Within HSE06+D3(BJ), Nb3VS8 [Imm2] is found to have a mean density of states in a window of roughly ±0.4 eV centred on EF of 0.209 states/eV per atom, a spin polarisation near the Fermi level of -70.12 % and a maximum spin magnetic moment on a single atom of 1.456 Bohr magnetons.